{"compound": "monoclinic HfO2", "space_group": "P2_1/c, no. 14", "system": "complex formed by a substitutional Nb impurity at the Hf site and a substitutional Y impurity at the Hf site (Nb_Hf–Y_Hf), charge -1, spin 1/2, about C1 symmetry, nucleus: O with 1 Nb at 2.02 Å and 2 Hf at 2.07 to 2.12 Å, 2.02 Å from the atom with the most spin", "method": "r2SCAN on HSE06 geometries", "remark": "the sign means little, as η is near 1", "e²qQ/h for ¹⁷O [MHz]": -1.44}
{"compound": "hydroxyl-covered (0001) face of alpha-Al2O3 bearing 15.3 bridged OH groups per square nanometre", "system": "C atom (bonded to 2 H, N and C) of intact adsorbed AlH3(NEtMe2), adsorbate coverage of 0.73 per nm²", "method": "r2SCAN+rVV10", "length of the shortest carbon–hydrogen bond [Å]": 1.09, "longest C–H bond length [Å]": 1.10, "d_C-N [Å]": 1.48, "d_C-C [Å]": 1.52, "height relative to the topmost heavy atom of the surface before adsorption [Å]": 4.7}
{"compound": "AlN(10-10) with one NH2 on each surface Al atom and one H on each surface N atom", "system": "Ti atom (in Cl3Ti; bonded to 3 Cl, and to 2 N of the surface) of the adsorbed product of the step N-H* + TiCl4 → N-TiCl3* + HCl, adsorbate coverage of 1.08 per nm²", "method": "HSE06 ΔSCF on r2SCAN+rVV10 geometries", "remark": "its lab check passed, but had no case like this; its calibration, in a metal, may not carry over; the product may have lower forms; less sure for a transition metal in a compound", "binding energy E_b of the titanium 2p3/2 level with respect to the vacuum level of the surface without adsorbates (calibrated to one measured line) [eV]": 459.61}
{"compound": "reaction of HF2⁻ with Si(CH2SiH3)(OH)2-OSiH3 in water that breaks the Si-O bond (cluster model of a low-k film or silane monolayer)", "system": "with 3 extra explicit water molecules and 1 M etchant, via an associative route", "method": "ωB97M-V/SMD//B3LYP-D4", "remark": "this method missed its lab check", "gas-phase electronic component of the free-energy barrier at 25 °C [kJ/mol]": -85.0, "implicit solvation contribution to the free energy barrier at 25 °C [kJ/mol]": 70.5, "zero-point vibrational energy (ZPVE) contribution to the Gibbs energy of activation at 25 °C [kJ/mol]": 13.1, "thermal enthalpy correction to ΔG‡ (excluding ZPE) at 25 °C [kJ/mol]": -1.4}